DFT results

Compound, Space group, System, Functional, Result
HAlO2, Cmc21, "neutral Al vacancy, 32-atom cell", rev-vdW-DF2, net spin moment of the cell 3 μB; largest spin moment on one atom 0.375 μB
ordered Sn₀.₅Ge₀.₅O₂, #65, "neutral germanium vacancy, supercell size: 24 atoms", LDA, calculated widest gap near the Fermi level 1.158 eV; calculated gap between filled and empty levels 0.000 eV